DFT results

monoclinic In2BaP2 (space group No. 11) | r²SCAN+rVV10 | bulk modulus B: 47 GPa
monoclinic holmium orthotantalate (space group No. 15) | DFT-r2SCAN | bulk modulus B: 171 GPa
triclinic CuSi23O48 (space group No. 1) | DFT-r2SCAN | mass per unit volume: 1.45 g/cc | ΔE vs. competing phases: 72 meV/atom | cohesive energy: 6.28 eV per atom
orthorhombic AlFeSc (space group No. 38), (011) slab | DFT-r2SCAN | surface energy: 1.69 J m⁻²
tetragonal Nd4As3S (space group No. 139) | r²SCAN+rVV10 | elongation of the Wulff polyhedron: 1.03 | flatness of the equilibrium crystal habit: 1 | average surface energy γ_avg of the Wulff particle: 0.84 J m⁻² | 5 nm particle formation energy: -1.766 eV per atom | sphericity Ψ of the equilibrium particle shape: 0.81 | area fraction of {001} facets in the Wulff shape: 32.6 %
Ca2Mo3O8 (space group P-1) | r²SCAN+U | mass per unit volume: 4.72 g/cc | ΔE vs. competing phases: 46 meV/atom
monoclinic Ge2Te3 (space group No. 12) | DFT-HSE06 | calculated lowest direct bandgap: 1.43 eV
orthorhombic Ag3SbS4 (space group No. 31), interstitial fluorine (F_i) | the study of a defect in HSE06 (with r²SCAN's lattice and size correction) | defect acceptor charge transition level (CTL) relative to E_V from the HSE06 hybrid functional: 0.17 eV | HSE06 energy separation between the deepest defect level and the nearest band edge: 0.17 eV
orthorhombic WSc2O6 (space group No. 60) | DFT-r2SCAN | calculated energy band gap: 3.35 eV
tetragonal Ag6MgLi3 (space group No. 99) | DFT-r2SCAN | magnetization M: 0.00 μB per atom
orthorhombic PdNiSi2 (space group No. 26), (110) slab | RPA, on RPBE's structures | RPA adsorption energy of CO: -0.54 eV
tetragonal PbBe2SiP4 (space group No. 82), (123) slab | DFT-r2SCAN | surface energy: 0.91 J m⁻²
monoclinic Sc5O6 (space group No. 12), (11-1) slab | r²SCAN+rVV10 | surface energy: 1.53 J m⁻²
monoclinic Os2La5O12 (space group No. 12) | DFT-r2SCAN | bulk modulus B: 150 GPa
tetragonal Al8NiHo2 (space group No. 123), (103) slab, NSP calculation | DFT-r2SCAN | surface energy: 1.34 J m⁻²
orthorhombic Ti15PbSr8Ba8O48 (space group No. 44), (100) slab | DFT-r2SCAN (remark: may be polar) | surface energy: 1.47 J m⁻²